Task: estimate the r2SCAN on r2SCAN+rVV10 geometries result for reacted WF6 (split into F5W (on Al) and F (on Al)) on bare Al(111) (coverage 0.91 per nm²) (remark: other products may be lower).
Answer: work function after adsorption 5.22 eV

Q: What does rev-vdW-DF2 give for Mo_6 on clean monoclinic HfO2(-111) (lowest form found, unreacted with the surface) (remark: the same calculation in r2SCAN+rVV10 missed its lab check; rests on an intact structure that is metastable against reacting with the surface)?
A: The Eb = [n E_adatom/slab − E_cluster/slab − (n − 1) E_slab]/n is 3.16 eV and the reaction energy for cluster(N) → cluster(N−1) + isolated adatom, all adsorbed is 4.16 eV.